* 4H-silicon carbide in No. 186, silicon vacancy neighboring oxygen substituting for carbon, 4H polytype, charge -1, spin 1/2, on the hexagonal site of C and the quasi-cubic site of Si, about C1 symmetry, nucleus: C with 4 Si at 1.88 to 1.90 Å, 2.92 Å from the atom with the most spin: PBEsol on HSE06 geometries A_iso(¹³C) 16.7 MHz, axial component b of the carbon-13 hyperfine tensor (A∥ = a + 2b) 3.89 MHz, net unpaired spin inside the atomic Voronoi polyhedron 0.038 electrons